Computed values

Ca1 Ga1 Ge2 Pd1 in No. 107 was studied in r2SCAN, where its states at the Fermi level equals 0.27 per eV per atom.
Within r2SCAN, Co2 Fe1 S4 in No. 227 is found to have a mean Bader charge (Co) of 0.81 e, a mean Bader charge (Fe) of 1.03 e and a mean Bader charge (S) of -0.66 e.